First-principles data

Cr incorporated on the Ga sublattice in wurtzite gallium mononitride (P63mc, hexagonal) (net spin 2 μB at charge +1 and 3 μB at charge 0) was studied in DD-r2SCAN (remark: such values missed their lab check), where its emission FWHM at 0 K for electron capture in charge state +1 equals 0.54 eV and its emission FWHM at 0 K for hole capture in charge state 0 equals 0.50 eV.

Within DD-r2SCAN, B incorporated on the Si sublattice in quartz (silicon(IV) oxide) (P3221, trigonal) (net spin 2 μB at charge +1 and 1 μB at charge 0, in a metastable form at charge 0) (remark: the same atoms are lower as another defect; such values missed their lab check) is found to have an emission FWHM at 0 K for electron capture in charge state +1 of 0.64 eV.

Ta incorporated on the Si sublattice in β-trisilicon tetranitride (net spin 0 μB at charge -1 and 1 μB at charge -2) was studied in HISS (remark: the spin is unsure; such values missed their lab check), where its emission FWHM at 0 K for hole capture in charge state -2 equals 0.54 eV.

A defect pair of a C vacancy and As incorporated on the Si sublattice in 4H-carborundum (on the hexagonal site of C and the hexagonal site of Si, net spin 0 μB at charge +1 and 1 μB at charge 0) was studied in DD-r2SCAN (remark: such values missed their lab check), where its emission FWHM at 0 K for hole capture in charge state 0 equals 0.37 eV.

S incorporated on the O sublattice in indium gallium zinc oxide (P2/m, monoclinic) (with its cations ordered, on the O site with 1 Ga + 3 In neighbours at a mean 2.15 Å, net spin 1 μB at charge +5 and 0 μB at charge +4, in a metastable form at charge +4) was studied in HISS (remark: it has rearranged away from the named sites; one charge is never the lowest (negative U); an unsure charge correction; such values missed their lab check), where its emission FWHM at 0 K for electron capture in charge state +5 equals 0.69 eV.

Rh on Al's site in α-Al2O3 (R-3c) (net spin 2 μB at charge +2 and 1 μB at charge +1) was studied in HISS (remark: such values missed their lab check), where its emission FWHM at 0 K for electron capture in charge state +2 equals 0.72 eV.

Tc incorporated on the Ga sublattice in beta-gallium sesquioxide (on the Ga site with 6 O neighbours at a mean 2.00 Å, net spin 2 μB at charge +2 and 3 μB at charge +1) was studied in DD-r2SCAN (remark: such values missed their lab check), where its emission FWHM at 0 K for electron capture in charge state +2 equals 0.57 eV.

Re incorporated on the Hf sublattice in monoclinic hafnium(IV) oxide (P21/c, monoclinic) (net spin 2 μB at charge +1 and 3 μB at charge 0) was studied in DD-r2SCAN (remark: a lower electronic state was found; such values missed their lab check), where its emission FWHM at 0 K for electron capture in charge state +1 equals 0.58 eV.

A defect pair of a C interstitial defect and a substitutional S atom in diamond cubic elemental silicon (net spin 1 μB at charge +1 and 0 μB at charge 0) was studied in HSE06 hybrid DFT (remark: the same atoms are lower as another defect; such values missed their lab check), where its emission FWHM at 0 K for electron capture in charge state +1 equals 0.14 eV.

Mo incorporated on the Zr sublattice in monoclinic zirconium(IV) oxide (P21/c, monoclinic) (net spin 1 μB at charge +1 and 2 μB at charge 0) was studied in DD-r2SCAN (remark: such values missed their lab check), where its emission FWHM at 0 K for electron capture in charge state +1 equals 0.60 eV.

Within HSE06 hybrid DFT, a defect pair of an Al vacancy and Be incorporated on the Al sublattice in wurtzite aluminium nitride (net spin 2 μB at charge +2 and 1 μB at charge +1) (remark: the same atoms are lower as another defect; such values missed their lab check) is found to have an emission FWHM at 0 K for electron capture in charge state +2 of 0.48 eV.

Co incorporated on the Hf sublattice in hafnium zirconate (Pc, monoclinic) (net spin 3 μB at charge -2 and 2 μB at charge -3) was studied in r2SCAN meta-GGA (remark: the host also self-traps holes; such values missed their lab check), where its emission FWHM at 0 K for hole capture in charge state -3 equals 0.46 eV.

Within DD-r2SCAN, Be incorporated on the In sublattice in c-diindium trioxide (on the In site with 6 O neighbours at a mean 2.19 Å, net spin 1 μB at charge 0 and 0 μB at charge -1) (remark: the same atoms are lower as another defect; the host also self-traps holes; such values missed their lab check) is found to have an emission FWHM at 0 K for hole capture in charge state -1 of 0.45 eV.

Within HISS, a defect pair of a F interstitial defect and a Ge vacancy in zinc-blende GeSi (an ordered alloy, net spin 0 μB at charge +1 and 1 μB at charge 0) (remark: the same atoms are lower as another defect; one charge is never the lowest (negative U); such values missed their lab check) is found to have an emission FWHM at 0 K for electron capture in charge state +1 of 0.11 eV.

The Sb–vacancy pair (E center) in diamond-cubic germanium (Fd-3m, cubic) (net spin 1 μB at charge 0 and 2 μB at charge -1) was studied in HSE06 hybrid DFT (remark: the spin is unsure; depends on the cell's size; such values missed their lab check), where its emission FWHM at 0 K for electron capture in charge state 0 equals 0.06 eV.